Simulation summary

[PET-OMat-S (machine-learned potential)] Co3Ni4Cu3 (P3m1), -3% biaxial strain in the (0001) plane: elastic strain energy = 26.31 meV/atom, average in-plane stress (σxx + σyy)/2 (tensile > 0) = -13.50 GPa
[GGA-PBEsol] Hf2ZrTiO8 (P2), +1.6% uniaxial strain along [001], other dimensions held: elastic strain energy = 2.191 meV/atom, applied uniaxial stress (σ > 0 for tension) = 3.247 GPa